Calculated properties

Compound, Space group, Method, Shear modulus G [GPa], Young's modulus E [GPa]
Sr₃CuO₂(O₂)₂, P2₁/c, r2SCAN+U, 37, 97
Zn₃BeO₄, Pmn2₁, r2SCAN+rVV10, 59, 159
Co₆Ni₅Te₂, P4mm, r2SCAN, 69, 179
As2P2S7, P21/c, r2SCAN+rVV10, 6, 16
Sr3AsBr3, Pm-3m, r2SCAN, 21, 52
Mg3ZnO4, Cm, r2SCAN, 116, 284
Li₂Sm₂Ge₃, Cmcm, r2SCAN, 53, 127
K2SbOF5, P4nc, r2SCAN+rVV10, 8, 20
SnWO4, Pnma, r2SCAN, 8, 19